- a-InGaZnO₄, O atom (bonded to 2 In, 1 Ga and 1 Zn; 2.78 Å from the defect) at an O vacancy holding one H (charge +1; as H on metal; the missing O was bonded to 3 In and 1 Zn; nearest metals Zn at 1.8 Å, In at 2.2 Å, In at 2.3 Å, In at 2.5 Å and Zn at 3.0 Å): HSE06 on r2SCAN geometries (remark: such values missed their lab check; a learned potential made the glass) ¹⁷O quadrupolar coupling constant C_Q 1.98 MHz
- gaseous MoCp(CO)⁻, quintet, anion of: carbonyl(cyclopentadienyl)molybdenum: PBE0-D3(BJ)//ωB97X-D3(BJ) (remark: the singlet is spin-contaminated, so the true gap may differ much; a ground state's spin is unsure) ΔE(quintet → singlet) excluding zero-point energy 0.10 eV
- aniline adsorbed on amorphous Si3N4 with 4.3 NH2 and 4.3 NH per nm², coverage 0.86 per nm², intact: ωB97M-V//r2SCAN+rVV10 (remark: not checked against measurements; one small patch, and a learned potential made the glass; the surface is metastable, as it has a lower form) adsorption energy (negative if bound) -0.92 eV
- the reaction MoOBr4* → MoOBr3* + Br* on Mo/Si-terminated tetragonal MoSi2(110): r2SCAN+rVV10//rev-vdW-DF2 (remark: the same calculation in rev-vdW-DF2 missed its lab check; the barrier may be too low, as DFT didn't follow the whole path) energy barrier for the surface reaction from the adsorbed initial state 0.40 eV, transition-state energy relative to the gas-phase reactant -5.39 eV